Computed values

* ZnSe (space group #216), under uniaxial tension along [111], all other stress components relaxed: GGA-PBEsol (remark: not checked against measurements) engineering strain corresponding to the ideal tensile strength 15 %
* TaN (space group P-62m), ε-phase structure, in tension along [2-1-10], other stresses relaxed: r²SCAN (remark: not checked against measurements) engineering strain corresponding to the ideal tensile strength 20 %